Computed values

SrIrIn3Ga (space group Pmma); r²SCAN; states at the Fermi level 0.20 per eV per atom
C14H14O2S (space group Pc); r2SCAN+rVV10 shifted to the HSE06 gap; refractive index at long wavelengths 1.79; electronic permittivity 3.19; refractive index at 589 nm 1.83; birefringence at long wavelengths 0.274; birefringence at 589 nm 0.312; Abbe number 25